Calculated properties

When a Si dangling bond (backed by three Si, a centre of the Pb family) near the interface of SiO2 on Si0.75Ge0.25(110) strained to Si (0.7 Å into the Si0.75Ge0.25 from interface 2, total charge 0, reaction: Si-H + HF → Si-F + H2) is calculated with HISS (remark: one path at one site in one model; an end point may not be fully relaxed; the path dips below its start; not checked against measurements), the ΔE_IS relative to a lone neutral passivated DB and HF gas is 0.59 eV.